DFT results

Q: What does r2SCAN+rVV10 give for a film of PbSe(100) [Fm-3m] on KNdS2(10-14) [R-3m]?
A: The interface separation energy is 0.834 J/m2, the minimum interfacial distance is 2.89 angstrom and the interface dipole (ID) is 0.868 eV.

Task: estimate the r2SCAN+rVV10 with HSE06 band edges result for monolayer MgBr2 stacked on monolayer GaS.
Answer: CBO (MgBr2 relative to GaS) 1.36 eV

Task: estimate the r2SCAN+rVV10 result for the Au(111)–andalusite-structured Al2SiO5(101) interface (remark: this method failed a lab check: a work of adhesion's change between two substrates).
Answer: work of interfacial separation per unit area 0.480 J/m2, W_adh (upper limit 2 × metal surface energy) 0.479 J/m2 and contact angle 127 °

Task: estimate the r2SCAN+rVV10 result for Pm-3n Nb3Pt(111) on Fm-3m Pt(111).
Answer: interface separation energy 5.17 J/m2, minimum interfacial distance 2.54 angstrom and contact potential difference -1.95 eV

Task: estimate the r2SCAN+rVV10 with HSE06 band edges result for the ZnPtF6(01-12) [R-3]/HfO2(010) [Pbca] interface.
Answer: VBO (ZnPtF6 relative to HfO2) -0.286 eV and CBO (ZnPtF6 relative to HfO2) -2.03 eV

Q: What does r2SCAN+rVV10 give for Im-3m Nb(111) on P63/mmc BaAgSb(11-20), fit 3 (remark: this method failed a lab check: work of separation)?
A: The interface separation energy is 2.11 J/m2.

Task: estimate the r2SCAN+rVV10 with HSE06 band edges result for Au(110) [Fm-3m] on Cu2MgSiSe4(110) [Pmn21], lattice match 3 (remark: this method failed a lab check: a barrier's change between two metals on one substrate).
Answer: n-SBH 1.19 eV and p-SBH 0.930 eV

Q: What does r2SCAN+rVV10 give for a film of Ba4Sb2O(101) [I4/mmm] on BaTe3(101) [P-421m], lattice match 2?
A: The interface separation energy is 0.934 J/m2, the minimum interfacial distance is 2.85 angstrom and the interface dipole (ID) is -1.55 eV.